Computed values

Within PBEsol, Ca3HfCAs2 (space group P-6m2, no. 187) is found to have a calculated band gap of 0.00 eV.